With DD-PBE0 on HSE06 geometries, we obtain for the (N_As–H_i) defect complex in zinc-blende GaAs (F-43m) (charge 0, spin 1/2, about C3v symmetry, nucleus: As with 4 Ga at 2.43 to 2.45 Å, 2.43 Å from the atom with the most spin, mean of 3 alike) (remark: the isotropic part lacks core polarization) an A_iso(⁷⁵As) of 60.2 MHz and a ⁷⁵As anisotropic hyperfine constant b (A∥ = a + 2b) of 14.1 MHz.